Calculated properties

With r2SCAN, we obtain for SrRhC2 in P41, no. 76 a bare plasma frequency ωpl of 2.68 eV, an RMS Fermi velocity of 3.63 ×10⁵ m/s, a product of resistivity and mean free path of 26.3 ×10⁻¹⁶ Ω m², a minimum plasma energy ħω_p of 2.15 eV, a ħω_p (max) of 3.50 eV and a figure of merit ρλ along the optimal transport axis of 16.9 ×10⁻¹⁶ Ω m².
With r2SCAN, we obtain for PtAg2 in P-3m1, no. 164 a bare plasma frequency ωpl of 7.11 eV, an RMS Fermi velocity of 9.49 ×10⁵ m/s, a product of resistivity and mean free path of 9.48 ×10⁻¹⁶ Ω m², a minimum plasma energy ħω_p of 5.77 eV, a ħω_p (max) of 7.69 eV and a figure of merit ρλ along the optimal transport axis of 7.94 ×10⁻¹⁶ Ω m².
With r2SCAN, we obtain for Mg3Ag12Ga in P4/mmm a bare plasma frequency ωpl of 7.56 eV, an RMS Fermi velocity of 11.6 ×10⁵ m/s, a product of resistivity and mean free path of 10.4 ×10⁻¹⁶ Ω m², a minimum plasma energy ħω_p of 7.30 eV, a ħω_p (max) of 7.68 eV and a figure of merit ρλ along the optimal transport axis of 10.0 ×10⁻¹⁶ Ω m².
With r²SCAN+rVV10, we obtain for La4Sb3S in P2/c, no. 13 a bare plasma frequency ωpl of 3.03 eV, an RMS Fermi velocity of 6.29 ×10⁵ m/s, a product of resistivity and mean free path of 34.0 ×10⁻¹⁶ Ω m², a minimum plasma energy ħω_p of 2.93 eV, a ħω_p (max) of 3.19 eV and a figure of merit ρλ along the optimal transport axis of 31.5 ×10⁻¹⁶ Ω m².
With r2SCAN, we obtain for Zr2CoRu5B2 in P4/mbm a bare plasma frequency ωpl of 3.05 eV, an RMS Fermi velocity of 3.46 ×10⁵ m/s, a product of resistivity and mean free path of 19.5 ×10⁻¹⁶ Ω m², a minimum plasma energy ħω_p of 2.69 eV, a ħω_p (max) of 3.67 eV and a figure of merit ρλ along the optimal transport axis of 13.3 ×10⁻¹⁶ Ω m².
Calculations on SrZn2Sn2 in I4/mmm, no. 139 with r2SCAN yield a bare plasma frequency ωpl of 5.22 eV, an RMS Fermi velocity of 9.96 ×10⁵ m/s, a product of resistivity and mean free path of 19.8 ×10⁻¹⁶ Ω m², a minimum plasma energy ħω_p of 2.29 eV, a ħω_p (max) of 6.18 eV and a figure of merit ρλ along the optimal transport axis of 14.6 ×10⁻¹⁶ Ω m².
With r2SCAN, we obtain for Gd2YMg3AuGa2 in Amm2, no. 38 a bare plasma frequency ωpl of 2.50 eV, an RMS Fermi velocity of 3.83 ×10⁵ m/s, a product of resistivity and mean free path of 35.6 ×10⁻¹⁶ Ω m², a minimum plasma energy ħω_p of 1.48 eV, a ħω_p (max) of 3.68 eV and a figure of merit ρλ along the optimal transport axis of 17.6 ×10⁻¹⁶ Ω m².
Calculations on LuV6Sn6 in P6/mmm, no. 191 with r2SCAN yield a bare plasma frequency ωpl of 1.92 eV, an RMS Fermi velocity of 3.13 ×10⁵ m/s, a product of resistivity and mean free path of 44.7 ×10⁻¹⁶ Ω m², a minimum plasma energy ħω_p of 1.80 eV, a ħω_p (max) of 1.98 eV and a figure of merit ρλ along the optimal transport axis of 43.5 ×10⁻¹⁶ Ω m².